{"formula": "trigonal magnesium metaphosphate", "sg": "P-31m", "xc": "rSCAN", "atomic volume [A^3/atom]": 8.5}
{"formula": "triclinic Ca₂Se₃", "sg": "P-1", "case": "at the lattice parameters of Ba₂Se₃", "xc": "DFT-LDA", "calculated minimum direct band gap [eV]": 1.004}
{"formula": "cubic AlPd₃", "sg": "Pm-3m", "xc": "MVS", "calculated bandgap energy [eV]": 0.00}
{"formula": "CaScIn6", "sg": "P4/mmm", "xc": "TPSS", "DOS within ~0.2 eV of EF [states/eV per atom]": 0.546}
{"formula": "cubic AlPt₇", "sg": "Fm-3m", "case": "uniaxially strained by +3% along [111], zero transverse strain", "xc": "DFT (r2SCAN)", "strain energy per atom [meV per atom]": 13.92, "tension-positive uniaxial stress [GPa]": 9.508}
{"formula": "tetragonal AsGa₅P₂Sb₂", "sg": "I-4m2", "case": "(001) biaxial strain, ε = -1%", "xc": "DFT (r2SCAN)", "average electron effective mass [m0]": 0.07}
{"formula": "triclinic C₄H₁₂Br₆O₄Ta₂", "sg": "P-1", "case": "(001) biaxial strain, ε = -1.5%", "xc": "r2SCAN+D3(BJ)", "remark": "doubtful", "directionally averaged hole effective mass (harmonic mean) [m0]": 4.457}
{"formula": "C22H12S4", "sg": "P-1", "xc": "DFT-LDA", "calculated minimum direct band gap [eV]": 1.593}